| compound | space group | system | method | remark | result |
|---|---|---|---|---|---|
| SnInSb2 | #65 | - | DFT-PBEsol | - | DOS near EF (about ±0.2 eV) 0.592 states/eV per atom; mean magnitude of the group velocity on the Fermi surface 8.360 10⁵ m/s |
| Sn2PtCdO6 | #65 | uniaxial strain ∥ [001]: -0.75% | DFT-r2SCAN | - | cell parameter a 7.504 Å; lattice constant b 10.37 Å; c-axis lattice parameter 3.222 Å; D_calc 8.486 g/cm³; mean nearest-neighbour (NN) spacing 2.066 Å; shortest center-to-vertex distance in the O coordination polyhedron 2.003 Å |
| Sr5BaSSe3Te2 | #8 | - | DFT-r2SCAN | - | heat of formation -2.3 eV atom⁻¹ |
| NaCsH4N2 | #6 | - | DFT-PBEsol | without LO-TO splitting | ω_max(Γ) 3391 cm⁻¹ |
| ZnRhHf4 | #123 | (001) in-plane biaxial strain of +3%, no out-of-plane cell relaxation | optB88-vdW | - | DOS near EF (about ±0.2 eV) 0.620 states/eV per atom |
| MoTaSiC3 | #156 | - | optB88-vdW | - | heat of formation 0.1 eV atom⁻¹ |
| Al5NP3Sb | #8 | - | LAK | doubtful: it includes the strain energy of another functional's geometry | heat of formation -0.6 eV atom⁻¹ |
| Al2Ru5Nb2Ti | #123 | - | DFT-PBEsol | - | average volume per atom 14 Å3/atom |
| ZrMg2S3O | #8 | - | r²SCAN+D3(BJ) | - | static dielectric constant 13 |
| SrSiAs2 | #122 | - | PET-OMat-S (machine-learned potential) | without LO-TO splitting | ω_max(Γ) 388 cm⁻¹ |
| Zn2Cu3Sr | #191 | - | HISS | - | computed Eg 0.0 eV |
| Au4Rb4Se3S | #44 | - | DFT-PBEsol | - | average volume per atom 31 Å3/atom |
| Sr4Zn | I4/mmm | - | DFT-r2SCAN | - | min. optical phonon freq. at Γ (imag. as negative) 40.58 cm⁻¹ |
| SrRaSeTe | #160 | - | PET-MAD-S 1.6 (machine-learned potential) | - | elastic constant C44 25.09 GPa; Poisson's ratio (Voigt–Reuss–Hill average) 0.275; speed of sound (longitudinal, polycrystalline) 3.204 km s⁻¹; polycrystalline transverse sound velocity 1.785 km s⁻¹; θD^el 175.0 K |
| In4Ag4Sr3Ba | #6 | - | DFT-PBEsol | - | average volume per atom 27 Å3/atom |
| Na2KSbSeS3 | #8 | - | r²SCAN+SOC | - | heat of formation -1.0 eV atom⁻¹ |